Calculated properties

compound  case  method  remark  result
α-alumina  substitutional iridium on the aluminum site (Ir_Al), charge -3, spin 1/2, about C1 symmetry, nucleus: Ir with 3 O at 1.98 to 2.25 Å, part of the defect and with the most spin  PBEsol on HSE06 geometries  transition-metal guests' couplings missed their lab check; this charge is never the stable one; much of the isotropic part may be the PAW potential's error; the PAW potential made test molecules' isotropic parts too large; the orbital term is left out, and may be large; the isotropic part lacks core polarization  ¹⁹³Ir isotropic hyperfine parameter a 297 MHz
polar orthorhombic (Pca21) ZrO2 with Mg on 6.25% of the cation sites and compensating vacancies on 3.12% of the O sites  (001) film at +2% biaxial strain, one quasi-random Zr30Mg2O62 cell, lowest unconstrained path found for polarization reversal in 32 formula units  HSE06 on r²SCAN+rVV10 geometries  -  calculated electronic band gap (at the transition state) 5.49 eV
thermal-mode ALD of RhAl, step 1 RhF6, step 2 Al(CH3)3, step 3 H2, on the RhAl(110) growth surface with both Al and Rh in the terminating layer  doses: 10 Pa for 2 s then 100 Pa for 10 s then 100 Pa for 10 s, with 5 s purges  a mean-field microkinetic model on RPBE//rev-vdW-DF2 (worse than guessing on published processes)  this model missed its lab check; saturation is unsure, as dense layers rebuild the surface; self-limited growth, off the film's composition  net growth per cycle (GPC) of Al at 300 °C 0.031 atoms/nm²
Si52N56H16 supercell representing Si-rich amorphous SiN:H with 13 at% H  reaction Si-H + HCl → Si-Cl + H2 of one molecule with one Si-H bond, at one 1.48 Å bond picked for a low transition state, with the attacked Si bonded to 1 H and 3 N, and the leaving H to 1 Si  r²SCAN on r²SCAN+rVV10 geometries  not checked against measurements; the glass is a bond-switching model  ΔE(free molecule + empty glass → pre-reaction complex) -0.08 eV